At the DFT (r2SCAN) level, a Zn atom (bonded to 4 O; 3.94 Å from the defect) at an O vacancy holding one H (charge +1; as H on metal; the missing O was bonded to 4 Zn; nearest metals Zn at 1.9 Å, Zn at 2.0 Å, Zn at 2.2 Å, Zn at 2.3 Å and Zn at 2.7 Å) in amorphous In-Zn oxide (In:Zn = 1:5) (remark: such values missed their lab check; a learned potential made the glass) shows a C_Q(⁶⁷Zn) of 20.5 MHz and an asymmetry parameter of the nuclear quadrupole interaction of 0.89. At the HSE06 on r²SCAN geometries level, a Zn atom (bonded to 4 O; 3.11 Å from the defect) at interstitial H (charge -1; as a hydroxyl; nearest metals Zn at 2.4 Å, In at 2.5 Å, Zn at 2.7 Å, In at 2.9 Å and In at 3.0 Å) in a-In–Ga–Zn–O with cation ratio In:Ga:Zn = 2:1:2 (remark: such values missed their lab check; a learned potential made the glass; it may ionize in a larger cell; metals trap two of the electrons, and in HSE06 such forms are almost never as stable as charge +1) shows a C_Q(⁶⁷Zn) of 22.3 MHz. At the HSE06 on r²SCAN geometries level, a Zn atom (bonded to 4 O; 3.93 Å from the defect) at interstitial H (charge +1; as a hydroxyl; nearest metals Zn at 2.4 Å, Zn at 2.5 Å, Zn at 2.6 Å, In at 2.7 Å and Zn at 3.0 Å) in amorphous InZnO_x (In/Zn = 1/2) (remark: such values missed their lab check; a learned potential made the glass) shows a C_Q(⁶⁷Zn) of 24.5 MHz. At the HSE06 on r²SCAN geometries level, a Zn atom (bonded to 3 O; to 4 O without the defect; 2.23 Å from the defect) at an O vacancy (charge +2; the missing O was bonded to 1 Ga and 3 Zn; nearest metals Zn at 2.2 Å, Ga at 2.3 Å, Zn at 2.5 Å, Zn at 2.6 Å and Ga at 3.1 Å) in a-In–Ga–Zn–O with cation ratio In:Ga:Zn = 1:3:6 (remark: such values missed their lab check; a learned potential made the glass; includes a lasting rearrangement of the glass) shows a C_Q(⁶⁷Zn) of 49.6 MHz. According to LAK on r²SCAN geometries, a Zn atom (bonded to 5 O; to 4 O without the defect; 2.44 Å from the defect) at interstitial H (charge -1; as a hydroxyl; nearest metals Zn at 2.4 Å, Ga at 2.6 Å, In at 2.7 Å, In at 2.8 Å and Ga at 3.0 Å) in a-In–Ga–Zn–O with cation ratio In:Ga:Zn = 2:3:1 (remark: such values missed their lab check; a learned potential made the glass; it may ionize in a larger cell; metals trap two of the electrons, and in HSE06 such forms are almost never as stable as charge +1) has a C_Q(⁶⁷Zn) of -27.2 MHz. According to LAK on r²SCAN geometries, a Zn atom (bonded to 4 O; 3.60 Å from the defect) at an O vacancy holding one H (charge -1; as H on metal; the missing O was bonded to 3 In and 1 Zn; nearest metals In at 2.0 Å, Zn at 2.4 Å, In at 2.4 Å, In at 2.5 Å and Zn at 2.9 Å) in amorphous In-Ga-Zn oxide (In:Ga:Zn = 2:1:3) (remark: such values missed their lab check; a learned potential made the glass; metals trap two of the electrons, and in HSE06 such forms are almost never as stable as charge +1; includes a lasting rearrangement of the glass; the sign means little, as η is near 1) has a C_Q(⁶⁷Zn) of 18.3 MHz. According to HSE06 on r²SCAN geometries, a Zn atom (bonded to 3 O; 3.89 Å from the defect) at an O vacancy holding one H (charge -1; as H on metal; the missing O was bonded to 1 Ga and 2 Zn; nearest metals Zn at 1.2 Å, Zn at 1.8 Å, Ga at 1.9 Å, Zn at 3.3 Å and Ga at 3.8 Å) in amorphous InGaZnO4 of low density (5.53 g/cm³) (remark: such values missed their lab check; a learned potential made the glass; it may ionize in a larger cell; metals trap two of the electrons, and in HSE06 such forms are almost never as stable as charge +1) has a C_Q(⁶⁷Zn) of 55.3 MHz. According to LAK on r²SCAN geometries, a Zn atom (bonded to 4 O; 3.25 Å from the defect) at an O vacancy holding one H (charge +1; as H on metal; the missing O was bonded to 1 Ga and 2 Zn; nearest metals Ga at 1.8 Å, Zn at 1.9 Å, Zn at 2.4 Å, Zn at 3.3 Å and Zn at 3.6 Å) in amorphous GaZnO_x (Ga/Zn = 1/5) (remark: such values missed their lab check; a learned potential made the glass; the sign means little, as η is near 1) has a C_Q(⁶⁷Zn) of -25.9 MHz. According to LAK on r²SCAN geometries, a Zn atom (bonded to 4 O; 3.68 Å from the defect) at an O vacancy holding one H (charge -1; as H on metal; the missing O was bonded to 3 Ga; nearest metals Ga at 1.5 Å, Ga at 1.9 Å, Ga at 2.0 Å, Zn at 2.5 Å and Zn at 3.4 Å) in amorphous Ga-Zn oxide (Ga:Zn = 1:2) (remark: such values missed their lab check; a learned potential made the glass; it may ionize in a larger cell; metals trap two of the electrons, and in HSE06 such forms are almost never as stable as charge +1) has a C_Q(⁶⁷Zn) of -30.0 MHz. At the HSE06 on r²SCAN geometries level, a Zn atom (bonded to 4 O; 2.95 Å from the defect) at an O vacancy holding one H (charge +1; as H on metal; the missing O was bonded to 1 In and 2 Ga; nearest metals Ga at 1.8 Å, In at 2.3 Å, Zn at 2.8 Å, Zn at 2.8 Å and Zn at 3.1 Å) in a-In–Ga–Zn–O with cation ratio In:Ga:Zn = 1:2:1 (remark: such values missed their lab check; a learned potential made the glass) shows a C_Q(⁶⁷Zn) of 18.3 MHz. According to HSE06 on r²SCAN geometries, a Zn atom (bonded to 4 O; 3.18 Å from the defect) at an O vacancy (charge +2; the missing O was bonded to 2 In and 2 Zn; nearest metals Zn at 2.3 Å, In at 2.3 Å, In at 2.4 Å, Zn at 2.9 Å and Zn at 3.2 Å) in a-In–Ga–Zn–O with cation ratio In:Ga:Zn = 1:1:2 (remark: such values missed their lab check; a learned potential made the glass; includes a lasting rearrangement of the glass) has a C_Q(⁶⁷Zn) of 26.1 MHz. According to LAK on r²SCAN geometries, a Zn atom (bonded to 4 O; to 5 O without the defect; 2.79 Å from the defect) at an O vacancy (charge 0; the missing O was bonded to 2 Ga and 2 Zn; nearest metals Ga at 1.5 Å, Ga at 1.6 Å, Zn at 2.5 Å, Zn at 2.8 Å and Zn at 3.3 Å) in amorphous In-Ga-Zn oxide (In:Ga:Zn = 1:1:4) (remark: such values missed their lab check; a learned potential made the glass; includes a lasting rearrangement of the glass) has a C_Q(⁶⁷Zn) of 22.5 MHz. At the DFT (r2SCAN) level, a Zn atom (bonded to 3 O at 1.83 to 1.90 Å) in amorphous GaZnO_x (Ga/Zn = 2/1) (defect-free, quenched sample 6) (remark: such values missed their lab check; a learned potential made the glass) shows a C_Q(⁶⁷Zn) of 60.2 MHz and an asymmetry parameter of the nuclear quadrupole interaction of 0.34. According to DFT (r2SCAN), a Zn atom (bonded to 4 O at 1.86 to 2.48 Å) in amorphous InZnO_x (In/Zn = 1/3) (defect-free, quenched sample 7) (remark: such values missed their lab check; a learned potential made the glass) has a C_Q(⁶⁷Zn) of 39.2 MHz and an asymmetry parameter of the nuclear quadrupole interaction of 0.71. According to LAK on r²SCAN geometries, a Zn atom (bonded to 4 O; 2.75 Å from the defect) at an O vacancy holding two H (charge +2; as one H on metal and a hydroxyl; the missing O was bonded to 2 In and 1 Ga; nearest metals Ga at 1.8 Å, In at 2.3 Å, In at 2.4 Å, Zn at 3.4 Å and Zn at 3.7 Å) in a-In–Ga–Zn–O with cation ratio In:Ga:Zn = 5:1:6 (remark: such values missed their lab check; a learned potential made the glass; the sign means little, as η is near 1) has a C_Q(⁶⁷Zn) of 18.5 MHz. At the LAK on r²SCAN geometries level, a Zn atom (bonded to 4 O; 3.06 Å from the defect) at an O vacancy holding one H (charge +1; as H on metal; the missing O was bonded to 3 In; nearest metals In at 2.1 Å, In at 2.3 Å, In at 2.4 Å, Zn at 3.1 Å and In at 3.8 Å) in amorphous In-Zn oxide (In:Zn = 5:1) (remark: such values missed their lab check; a learned potential made the glass) shows a C_Q(⁶⁷Zn) of -20.8 MHz. At the HSE06 on r²SCAN geometries level, a Zn atom (bonded to 4 O; 3.29 Å from the defect) at an O vacancy (charge +2; the missing O was bonded to 3 Ga and 1 Zn; nearest metals Ga at 2.1 Å, Ga at 2.3 Å, Ga at 2.3 Å, Zn at 2.4 Å and Ga at 3.0 Å) in a-In–Ga–Zn–O with cation ratio In:Ga:Zn = 1:3:2 (remark: such values missed their lab check; a learned potential made the glass) shows a C_Q(⁶⁷Zn) of 46.9 MHz. At the DFT (r2SCAN) level, a Zn atom (bonded to 4 O; 3.85 Å from the defect) at an O vacancy holding one H (charge -1; as H on metal; the missing O was bonded to 2 Ga and 1 Zn; nearest metals Ga at 1.4 Å, Ga at 2.0 Å, Zn at 2.0 Å, Ga at 3.3 Å and Ga at 3.5 Å) in amorphous Ga-Zn oxide (Ga:Zn = 1:1) (remark: such values missed their lab check; a learned potential made the glass; metals trap two of the electrons; includes a lasting rearrangement of the glass) shows a C_Q(⁶⁷Zn) of -28.7 MHz and an asymmetry parameter of the nuclear quadrupole interaction of 0.61. At the DFT (r2SCAN) level, a Zn atom (neighbours O at 1.96, 1.96 and 2.00 Å; H at 1.71 Å; nearest metal Zn at 3.05 Å; 1.71 Å from the defect) at an O vacancy holding two H (charge 0; as two H on metals; the missing O was bonded to 2 In and 2 Zn; nearest metals Zn at 2.1 Å, In at 2.3 Å, In at 2.5 Å, In at 3.0 Å and Zn at 3.3 Å) in amorphous In-Zn oxide (In:Zn = 2:1) (remark: such values missed their lab check; a learned potential made the glass; includes a lasting rearrangement of the glass) shows a C_Q(⁶⁷Zn) of -16.3 MHz and an asymmetry parameter of the nuclear quadrupole interaction of 0.77. At the HSE06 on r²SCAN geometries level, a Zn atom (bonded to 4 O; 2.67 Å from the defect) at interstitial H (charge -1; as H on metal; nearest metals Zn at 1.6 Å, In at 2.0 Å, Zn at 2.4 Å, Zn at 2.7 Å and Zn at 3.1 Å) in amorphous InZnO_x (In/Zn = 1/1) (remark: such values missed their lab check; a learned potential made the glass; usually not the lowest form at this charge; includes a lasting rearrangement of the glass) shows a C_Q(⁶⁷Zn) of 19.1 MHz. According to DFT (r2SCAN), a Zn atom (bonded to 5 O; to 4 O without the defect; 2.70 Å from the defect) at interstitial H (charge -1; as a hydroxyl; nearest metals Zn at 2.4 Å, In at 2.5 Å, Zn at 2.7 Å, In at 2.8 Å and In at 3.0 Å) in a-In–Ga–Zn–O with cation ratio In:Ga:Zn = 4:1:1 (remark: such values missed their lab check; a learned potential made the glass; it may ionize in a larger cell; metals trap two of the electrons, and in HSE06 such forms are almost never as stable as charge +1) has a C_Q(⁶⁷Zn) of 8.6 MHz and an asymmetry parameter of the nuclear quadrupole interaction of 0.57.